Computed values

HfCp2Me2 adsorbed on Si(100)-(2×1), with one Cl on each dimer atom (undissociated, 0.85 molecules/nm²) was studied in r2SCAN+rVV10 (remark: at best metastable, as a reacted form is lower in r2SCAN+rVV10), where its shortest non-bonded adsorbate Hf to surface Cl distance equals 4.22 Å and its largest adsorption-induced change in Hf-C bond length equals 0.024 Å.